{"compound": "A15 V3Si", "space_group": "Pm-3n", "method": "PET-OMat-S (machine-learned potential)", "formation energy [eV/atom]": -0.47, "expt.": "formation enthalpy -150.7 kJ/mol (cubic)"}
{"compound": "trigonal GeSi4C5", "space_group": "P3m1, no. 156", "method": "HSE", "calculated band gap [eV]": 2.34}
{"compound": "Mg4SnSiO8", "space_group": "F-43m", "method": "HSE", "remark": "doubtful: it includes the strain energy of another functional's geometry", "energy of mixing from Mg2SiO4 and Mg2SnO4 in the Fd-3m structure [meV/atom]": 31.13}
{"compound": "Si3Ge", "space_group": "C2/m", "method": "GGA-PBEsol", "density [g/cm³]": 3.159, "mean distance to the nearest neighbour [Å]": 2.358, "lattice constant a [Å]": 14.41, "lattice constant b [Å]": 3.864, "lattice constant c [Å]": 6.687, "β of the conventional cell [°]": 117.6}
{"compound": "tetragonal Al4Ga2P3Sb3", "space_group": "P-4m2, no. 115", "method": "GGA-PBEsol", "transverse speed of sound in a polycrystal [km/s]": 3.030, "elastic Debye temperature [K]": 346.3}
{"compound": "monoclinic Pb4SrBaTe6", "space_group": "C2/m, no. 12", "system": "-2.4% [010] uniaxial strain", "method": "GGA-PBEsol", "volume [Å³/atom]": 35.1}
{"compound": "Ca2Zn2SiAs", "space_group": "P-6m2", "method": "r²SCAN", "remark": "without LO-TO splitting", "highest zone-center phonon frequency [cm-1]": 338}
{"compound": "orthorhombic GaY3Se2", "space_group": "Immm, no. 71", "system": "-1% (001) biaxial strain", "method": "PET-OMAD-S (machine-learned potential)", "volume [Å³/atom]": 23.4}
{"compound": "tetragonal Co2LaGeP", "space_group": "I4mm, no. 107", "method": "MACE-MPA-0 (machine-learned potential)", "remark": "without LO-TO splitting", "highest zone-center phonon frequency [cm-1]": 317}
{"compound": "tetragonal SnAlNaO4", "space_group": "I-4, no. 82", "method": "HSE", "calculated band gap [eV]": 4.66}
{"compound": "LiCaCO3F", "space_group": "P-6m2", "method": "HSE", "density [g/cm³]": 2.275, "mean distance to the nearest neighbour [Å]": 1.723, "lattice constant a [Å]": 4.996, "lattice constant c [Å]": 4.257, "mean distance from the Li site to its 9 nearest neighbours [Å]": 2.736}
{"compound": "tetragonal Ir2VMo", "space_group": "P4/mmm, no. 123", "method": "PET-OMat-S (machine-learned potential)", "bulk modulus [GPa]": 273}